DFT results

According to r2SCAN meta-GGA, the silver antimonide Ag3Sb [Cmcm] (element: Sb) has a range of the isomer shifts of ¹²¹Sb's sites of 0.00 mm/s and a quadrupole coupling of ¹²¹Sb of 0.07 mm/s.